{"compound": "Ag3SCl", "space_group": "R3", "method": "PET-MAD-S 1.6 (machine-learned potential)", "VRH shear modulus G [GPa]": 7.95, "E_VRH [GPa]": 22.40, "elastic modulus C11 [GPa]": 53.88, "elastic modulus C12 [GPa]": 38.17, "elastic modulus C13 [GPa]": 33.94, "elastic modulus C33 [GPa]": 51.01}
{"compound": "spinel cadmium chromium selenide", "method": "DFT (PBEsol)", "VRH shear modulus G [GPa]": 25.62, "E_VRH [GPa]": 69.06, "elastic modulus C11 [GPa]": 98.70, "elastic modulus C12 [GPa]": 64.15, "elastic modulus C44 [GPa]": 33.36, "maximum spin magnetic moment on a single atom [μB]": 2.795}
{"compound": "Rb2PdC2", "space_group": "P-3m1", "method": "PET-OMat-S+D3(BJ) (machine-learned potential)", "VRH shear modulus G [GPa]": 14.40, "E_VRH [GPa]": 37.88, "elastic modulus C11 [GPa]": 37.68, "elastic modulus C12 [GPa]": 18.60, "elastic modulus C13 [GPa]": 8.64, "elastic modulus C33 [GPa]": 228.3}
{"compound": "HfZr", "space_group": "R-3m", "method": "SevenNet-l3i5 (machine-learned potential)", "VRH shear modulus G [GPa]": 23.29, "E_VRH [GPa]": 64.92, "elastic modulus C11 [GPa]": 133.7, "elastic modulus C12 [GPa]": 86.86, "elastic modulus C13 [GPa]": 85.89, "elastic modulus C33 [GPa]": 131.8}